Calculated properties

compound	case	theory	remark	result
adsorbate-free W(110)	F atom (in F4W; bonded to W, and to W of the surface; F-W 1.98 Å, F-surface W 2.27 Å; one of 2 alike) of the adsorbed product of the step WF5* → WF4* + F* (earlier: WF6 dissociates at its bond to F), at a coverage of 0.88/nm²	r2SCAN ΔSCF on r2SCAN+rVV10 geometries	not checked against measurements; the product may have lower forms	core-level F 1s binding-energy shift (relative to F bonded to W in gaseous WF6, after adding the adsorbate-free surface's work function) -3.59 eV; initial-state part of the F 1s shift (relative to F bonded to W in gaseous WF6, after adding the adsorbate-free surface's work function) -0.65 eV; final-state (screening) part of the F 1s shift (relative to F bonded to W in gaseous WF6, after adding the adsorbate-free surface's work function) -2.94 eV
clean monoclinic HfO2(-111) slab	F atom (in CF; bonded to C) of reacted CF2 (split into CF (on Hf and O) and F (on Hf)), at a coverage of 0.76/nm²	r2SCAN ΔSCF on r2SCAN+rVV10 geometries	not checked against measurements; other products may be lower	core-level F 1s binding-energy shift (relative to F bonded to C in gaseous CF2) -3.29 eV; initial-state part of the F 1s shift (relative to F bonded to C in gaseous CF2) -1.28 eV; final-state (screening) part of the F 1s shift (relative to F bonded to C in gaseous CF2) -2.01 eV